Computed values

Q: What does RPBE at r²SCAN's lattice give for Si on N's site next to Ti on Si's site in beta-Si3N4 (space group P63/m) (charge +3, Cs symmetry)?
A: The mean distance from Si to 3 N neighbours (for the defect's Si) is 1.716 Å.